| crystal | space group | theory | result |
|---|---|---|---|
| InP | P63/mmc, No. 194 | DFT (r2SCAN) | density of states within about 0.4 eV of the Fermi level 0.324 states/eV per atom; highest zone-centre vibration of the computed cell 261.6 cm⁻¹ |
| Y2AgAu3In2 | P-4m2 | hybrid DFT (HSE06) | density of states within about 0.4 eV of the Fermi level 0.326 states/eV per atom; highest zone-centre vibration of the computed cell 169.5 cm⁻¹; energy of mixing from YAg2In and YAu2In in the Fm-3m structure -6.505 meV/atom |
| LaAu2Si2 | Fmmm | r2SCAN+SOC | density of states within about 0.4 eV of the Fermi level 0.261 states/eV per atom |
| PdPt5Cu2 | I4/mmm | r2SCAN+SOC | density of states within about 0.4 eV of the Fermi level 1.125 states/eV per atom; energy of mixing from Pt3Cu and Pd3Cu in the P4/mmm structure -15.24 meV/atom |